Calculations on Sn2GeTeSe3 in Cm, no. 8 with AM05 (remark: doubtful: it includes the strain energy of another functional's geometry) yield a heat of formation of -0.26 eV per atom.

Experiment gives Cu (Fm-3m) a work function of 4.5 eV (approximate). With rev-vdW-DF2, we obtain for a (0001) slab of 9R copper (12.4 Å thick film) (remark: doubtful: the k-mesh, or the interpolation on it, may be too coarse) a work function Φ of 5.17 eV.

Calculations on the (110) surface of PdCrO4 in I41md (4.5 Å film) with DFT-PBEsol yield a γ_surf of 0.31 J m-2.

With DFT (r2SCAN), we obtain for a (11-20) slab of RbScTe2 in P6_3/mmc, no. 194 (8.5 Å thick film) a γ_surf of 0.34 J m-2.

Calculations on Ge substituting for P (site 1 of 2) in NaP2SbS6 in P21 (1 in 8) with hybrid DFT (HSE06) yield a unit cell dimension a of 6.584 Å, a b-axis lattice constant of 7.909 Å, a cell length c of 9.482 Å, a doped-site bond distance d_avg, averaged over the 4 nearest neighbours of 2.270 Å and a volume change per atom of 1.411 %.

With hybrid DFT (HSE06), we obtain for a (100) slab of In2AlAsSb2 in I-4m2, no. 119 (4.4 Å thick film) a mean distance to the closest neighbouring atom of 2.619 Å, a film thickness (nucleus to nucleus) of 3.824 Å and a shortest interatomic distance of 2.581 Å.

With DFT (LDA), we obtain for SrPbSe2 in R-3m, no. 166 (remark: doubtful: it includes the strain energy of another functional's geometry) a heat of formation of -1.41 eV per atom.

Calculations on Zr2ZnN in P6_3/mmc, no. 194 with optPBE-vdW yield a density of states within about 0.4 eV of the Fermi energy of 0.536 states/eV per atom.

Calculations on a (110) slab of Y2AgSe in Cmcm, no. 63 (7.8 Å thick film) with PET-OMAD-S (machine-learned potential) yield a γ_surf of 1.09 J m-2.

With PBEsol0, we obtain for a neutral missing H atom in monoclinic caustic soda (24 atoms per supercell) (remark: doubtful) a calculated maximum gap around the Fermi energy of 3.589 eV.

With DFT-PBEsol, we obtain for Cl substituting for O (site 2 of 4) in alpha-Cu3V2O8 in P-1 (1 in 16) a density of states within about 0.4 eV of the Fermi energy of 0.279 states/eV per atom, a spin polarization near EF of -19.30 % and a largest local spin magnetic moment μ_spin of 0.408 Bohr magnetons.

With PET-OMAD-S (machine-learned potential), we obtain for Ta3Cu2Al3 in P3m1 a second-order elastic constant C44 of 42.65 GPa, a ν_VRH of 0.330, a longitudinal wave speed cL in a polycrystal of 4.436 km s⁻¹, a transverse elastic wave velocity in the polycrystal of 2.235 km s⁻¹ and a Debye temperature ΘD from the average sound velocity of 294.1 K.

With DFT-PBEsol, we obtain for a (110) slab of MnCo3Ga4 in P4/mmm, no. 123 (5.9 Å thick film) (remark: doubtful: the cells may be in different spin or electronic states, so their differences needn't come from the stated change) a work function Φ of 4.84 eV.

With hybrid DFT (HSE06), we obtain for Cr on the Al site in 2H-aluminium nitride (sublattice concentration 1/36) (remark: doubtful: it includes the strain energy of another functional's geometry) a substitution energy E_sub of 3.65 eV.

With hybrid DFT (HSE06), we obtain for Cl on the F site (site 3 of 4) in Ba2WO3F4 in Cc, no. 9 (sublattice concentration 1/16) a calculated maximum gap around the Fermi energy of 4.726 eV and a calculated HOMO-LUMO energy gap ΔEHL of 4.726 eV.

Calculations on BaSr3In2Ga2O10 in P1 with DFT-PBEsol yield a ρ of 5.791 g/cm³, a mean distance to the closest neighbouring atom of 2.082 Å, a unit cell dimension a of 5.786 Å, a b-axis lattice constant of 6.048 Å, a cell length c of 8.658 Å and a mean separation ⟨d⟩ between barium and its 9 closest neighbors of 2.864 Å.